Within hybrid DFT (HSE06), an O vacancy with added 2 F near the interface of amorphous HfO2 on amorphous InGa3Zn2O8 (2.5 Å into the amorphous InGa3Zn2O8 from interface 1) (remark: one site in one model; includes a wider rearrangement of the stack; a lower structure may be missing; not checked against measurements) is found to have an EB (bound if positive) relative to 2 separate interstitial F atoms at 5.4 Å in a-InGa3Zn2O8, for EF = E_VBM(a-InGa3Zn2O8) of 2.10 eV and a BE (positive if bound) vs. 2 separate interstitial F 5.4 Å into a-InGa3Zn2O8, EF at the a-InGa3Zn2O8 gap centre of 2.10 eV.